Simulation summary

crystal & system & method & remark & result \\
\hline
a shorted capacitor of polar (Pca21) Hf0.5Zr0.5O2 (001) between RuAl(110) electrodes & 8 cation planes thick, ordered alloy, CsCl-type RuAl strained to fit the film, abrupt single-domain model, polarization counted from cubic fluorite, with 1 O removed for each outermost cation at its top interface, polarized away from the top interface & r²SCAN+rVV10 & not checked against measurements & fraction of the bulk out-of-plane polarization retained at the center of the film 103 % \\
SiH3SiH2 adsorbed on Si-terminated IrSi(011) (axes b < a < c) precovered with 4.4 PF3 per nm² & 1.57 nm² cell & RPBE//rev-vdW-DF2 & the same calculation in rev-vdW-DF2 missed its lab check on clean surfaces; the surface itself rearranges; a bond is so stretched that an adsorbate may be little more than its pieces & reaction energy of formation from gaseous SiH4 and gaseous H2 1.32 eV \\